HfO2 in space group Pca2₁ (No. 29), in-plane cell vectors of the polar phase's (001) plane scaled by +3% biaxial strain, own orientation of lowest energy by r2SCAN+rVV10 (remark: not checked against measurements) -> energy relative to the polar orthorhombic Pca2_1 film -23.3 meV per formula unit
Ru(0001), with a quarter layer of O in hcp hollows (2×2), surface Ru atom (bonded to 9 Ru, and to O of the adsorbate; 1.2 Å below the adsorbate-free surface's top heavy atom; one of 2 alike) beside intact adsorbed Hf(OMe)4, coverage 0.99 per nm² by r2SCAN on r2SCAN+rVV10 geometries -> initial-state Bader charge of Ru (no core hole) 0.20 e, Bader atomic charge q(Ru) in the core-hole final state, hole charge counted -0.10 e
gas-phase dissociation Ga(CH2Ph)Cl2⁻ → GaCl2⁻ + CH2Ph by ωB97M-V//ωB97X-D3(BJ) (remark: not checked against measurements) -> ΔE of dissociation at 0 K 0.95 eV
single Re atom on freestanding pristine monolayer WSe2 in the 1H phase by RPBE on r2SCAN+rVV10 geometries (remark: the same calculation in r2SCAN+rVV10 missed its lab check; a second code binds it more weakly) -> transition-state energy for penetration relative to the free atom -0.02 eV
beta-silicon nitride, platinum interstitial (Pt_i), charge +1, spin 1/2, about Ci symmetry, nucleus: Si with 4 N at 1.71 to 1.77 Å, 2.84 Å from the atom with the most spin, mean of 2 alike by HSE06 (remark: the isotropic part lacks core polarization) -> ²⁹Si HFC Axx (principal value of smallest magnitude) -0.58 MHz, middle principal silicon-29 HFC value by magnitude -0.62 MHz, ²⁹Si principal hyperfine coupling constant of largest magnitude -2.28 MHz
the gas-phase dissociative ionization e⁻ + MoO2Cl(NEt2) → MoO2Cl⁺ + NEt2 + 2 e⁻ by B2GP-PLYP-D3(BJ)//ωB97X-D3(BJ) (remark: not checked against measurements) -> thermodynamic threshold energy at 0 K 13.01 eV
Si nitride Si-N scission by HF (Si(OH)F2-NHSiH3 cluster, aqueous phase), associative attack at 1 molar etchant, with 3 more water molecules included explicitly by LC-ωPBE-D3(BJ)/SMD//B3LYP-D4 (remark: this method missed its lab check; no saddle was found, so a constrained structure stands in for it) -> Gibbs free energy of TS3 (Si-N bond cleavage) relative to the separated reactants at 25 °C 0.9 kJ/mol
diamond-cubic germanium (Fd-3m), arsenic interstitial (As_i) by r2SCAN with HSE06 band edges (remark: an unsure finite-size correction; a lower state may be missing; a charge may not be stable; such peaks were too low in GaN; this method missed its lab check on levels) -> emission maximum assuming radiative hole capture by a center of charge -1 0.26 eV
gaseous BH3(NMe3), name: trihydrido(trimethylamine)boron by binary-encounter-Bethe (BEB) theory on Hartree-Fock orbitals with an ωB97M-V threshold (remark: not checked against measurements) -> Maxwellian-averaged ionization rate coefficient at an electron temperature of 2 eV 2.9e-16 m³/s, Maxwellian-averaged ionization rate coefficient at an electron temperature of 3 eV 2.4e-15 m³/s, Maxwellian-averaged ionization rate coefficient at an electron temperature of 5 eV 1.6e-14 m³/s, Maxwellian-averaged ionization rate coefficient at an electron temperature of 10 eV 9e-14 m³/s
splitting of SiHCH3* into co-products CH3* and SiH* on the (110) face of tungsten by rev-vdW-DF2 (remark: this method missed its lab check) -> activation energy (Ea) relative to the adsorbed reactant state 1.08 eV
gaseous MoF(NH2), name: amidofluoromolybdenum by B2GP-PLYP-D3(BJ)//ωB97X-D3(BJ) (remark: not checked against measurements) -> ionization energy without geometry relaxation 8.04 eV, adiabatic IE 7.70 eV
IGZO (P2/m), nitrogen-on-oxygen substitution complexed with a lithium-on-zinc substitution (N_O–Li_Zn), Ga and Zn ordered in rows, charge -1, spin 1/2, on the O site with 2 Ga and 2 Zn at a mean 2.03 Å, about Cs symmetry, nucleus: In with 6 O at 2.15 to 2.22 Å, 3.14 Å from the atom with the most spin by PBEsol on HSE06 geometries -> indium-115 quadrupole coupling constant eQV_zz/h 146 MHz, Voronoi spin population of the atom 0.000 electrons